Calculated properties

- MgIn2SnN4 (I-42m), on the lattice of MgGa2SnN4: WC theoretical E<sub>g</sub> 0.72 eV